First-principles data

Within DFT-r2SCAN, Ba₂MnTeO₆ [Fm3̄m] is found to have a density of 6.62 g/cm³, an energy above competing phases of 36 meV/atom and a cohesive energy of 4.98 eV/atom.